First-principles data

| crystal | symmetry | case | functional | remark | result | lab value |
|---|---|---|---|---|---|---|
| ZrPtSSe3 | - | sheet | GGA-PBE | - | hole effective mass (harmonic mean over directions) 0.338 mₑ | - |
| RbZn2BO3F2 | R32 | - | GGA-PBE | - | hole effective mass (harmonic mean over directions) 2.030 mₑ | - |
| Zn7S5Se2 | I-4m2 | - | GGA-PBEsol | - | hole effective mass (harmonic mean over directions) 0.349 mₑ | - |
| ordered W0.25Mo0.75Se2 | Pmm2 | - | rev-vdW-DF2 | doubtful: two programs disagree under rev-vdW-DF2 | hole effective mass (harmonic mean over directions) 0.987 mₑ | - |
| high quartz (silicon dioxide) | - | +2% strain applied along the [0001] axis | r²SCAN | doubtful | hole effective mass (harmonic mean over directions) 2.555 mₑ | - |
| 24R-carborundum | - | - | GGA-PBE | - | hole effective mass (harmonic mean over directions) 0.614 mₑ | SiC (4H, P63mc): hole mass 1 m_e (300 K) |
| ordered Hf0.75Zr0.25O2 | C2/m | ε_biax = -1% in the (001) plane | GGA-PBE | - | hole effective mass (harmonic mean over directions) 2.119 mₑ; strain energy E_s 2.403 meV per atom; mean in-plane normal stress in the tension-positive convention -3.068 GPa | - |
| ordered Mg0.25Zn0.75O | P3m1 | ε_biax = -1.5% in the (10-10) plane | GGA-PBEsol | - | hole effective mass (harmonic mean over directions) 0.692 mₑ; strain energy E_s 3.156 meV per atom; mean in-plane normal stress in the tension-positive convention -2.634 GPa | - |
| Pb3STe2 | I4/mmm | ε_biax = -1.6% in the (001) plane | GGA-PBE | doubtful: the gap is so narrow that the bands may be inverted | hole effective mass (harmonic mean over directions) 0.108 mₑ | - |
| ordered W0.5Mo0.5S0.5Se1.5 | P3m1 | +3% shear deformation between [1-100] and [11-20] | rev-vdW-DF2 | - | hole effective mass (harmonic mean over directions) 0.925 mₑ; strain energy E_s 4.257 meV per atom; shear stress 2.286 GPa | - |
| Sn2OH2 | C2/m | ε_biax = -0.75% in the (010) plane | rev-vdW-DF2 | - | hole effective mass (harmonic mean over directions) 0.301 mₑ; strain energy E_s 0.564 meV per atom; mean in-plane normal stress in the tension-positive convention -0.467 GPa | - |
| cubic sodium tantalum oxide | - | ε_biax = +3% in the (001) plane | LDA | doubtful | hole effective mass (harmonic mean over directions) 1.665 mₑ | - |
| Y2ScAlO6 | P4/mmm | - | GGA-PBEsol | doubtful | hole effective mass (harmonic mean over directions) 0.702 mₑ | - |
| Cs2LiVO4 | Cmc2_1 | - | PBE+U | doubtful | hole effective mass (harmonic mean over directions) 5.629 mₑ | - |
| Ta3VO10 | Pm | - | r²SCAN | - | hole effective mass (harmonic mean over directions) 2.419 mₑ | - |
| BaSnTe2 | R-3m | - | GGA-PBEsol | doubtful | hole effective mass (harmonic mean over directions) 0.318 mₑ | - |
| soda ash | P6_3/mmc | - | mBJ | doubtful | hole effective mass (harmonic mean over directions) 2.801 mₑ | - |
| Cd2PCl | P4mm | - | rev-vdW-DF2 | doubtful | hole effective mass (harmonic mean over directions) 1.049 mₑ | - |
| LaYLuScO6 | R3 | - | GGA-PBEsol | - | hole effective mass (harmonic mean over directions) 1.298 mₑ | - |
| elpasolite Rb2KInF6 | - | - | r²SCAN | - | hole effective mass (harmonic mean over directions) 2.230 mₑ | - |
| Al3PAs2 | I-4m2 | - | LDA | - | hole effective mass (harmonic mean over directions) 0.270 mₑ; G_VRH 42.82 GPa; Hill Young's modulus E_H 109.0 GPa; single-crystal elastic constant C11 146.1 GPa; single-crystal elastic constant C12 33.51 GPa | - |
| ZrSiC2 | P63mc | - | GGA-PBEsol | - | hole effective mass (harmonic mean over directions) 0.204 mₑ | - |
| ZnCd2WN4 | Pc | ε_biax = -1.5% in the (001) plane | GGA-PBEsol | - | hole effective mass (harmonic mean over directions) 1.293 mₑ; strain energy E_s 3.785 meV per atom; mean in-plane normal stress in the tension-positive convention -2.759 GPa | - |
| H2CdGeO4 | Pm | - | GGA-PBEsol | - | hole effective mass (harmonic mean over directions) 1.512 mₑ; G_VRH 61.39 GPa; Hill Young's modulus E_H 160.2 GPa | - |
| BiSb3Se3Te3 | R3m | - | PBE+D3(BJ) | doubtful: the gap is so narrow that the bands may be inverted | hole effective mass (harmonic mean over directions) 0.286 mₑ | - |
| potassium chloroplatinite | P4/mmm | - | optB88-vdW | doubtful | hole effective mass (harmonic mean over directions) 2.033 mₑ | - |
| ordered InGa0.5Al0.5S3 | R3 | - | MS2 | - | hole effective mass (harmonic mean over directions) 0.671 mₑ | - |
| SnGePCl | - | atomically thin sheet, ε_biax = +0.75% in plane | rev-vdW-DF2 | doubtful | hole effective mass (harmonic mean over directions) 0.604 mₑ | - |
| BeBrCl | Pbam | uniaxially strained by -3% along [001], zero transverse strain | LDA | - | hole effective mass (harmonic mean over directions) 2.344 mₑ | - |
| WMo3Se2Te6 | P3m1 | +3% uniaxial strain along [1-100] | vdW-DF-C09 | - | hole effective mass (harmonic mean over directions) 1.364 mₑ | - |
| LaBiAl2O6 | P4_2/mcm | ε_biax = -2% in the (001) plane | r²SCAN | - | hole effective mass (harmonic mean over directions) 0.642 mₑ; strain energy E_s 10.39 meV per atom; mean in-plane normal stress in the tension-positive convention -7.692 GPa | - |
| Ga7P6As | Cm | - | GGA-PBE | - | hole effective mass (harmonic mean over directions) 0.201 mₑ | - |